[PBE] TaGeSi (I4mm), +1.5% biaxial strain in the (001) plane, other dimensions held: average nearest-neighbor distance ⟨d_NN⟩ = 2.750 Å, shortest Ta–neighbor distance in the first coordination shell = 2.748 Å, d_max from Ta to its first coordination shell = 2.850 Å
[PBEsol] BaTe3 (P-421m) (remark: doubtful): average nearest-neighbor distance ⟨d_NN⟩ = 3.141 Å, shortest Te–neighbor distance in the first coordination shell = 2.997 Å